DFT results

[PET-MAD-S 1.6 (machine-learned potential)] Mg5S3Se2 (R3m): mean atomic volume = 24.1 Å^3/atom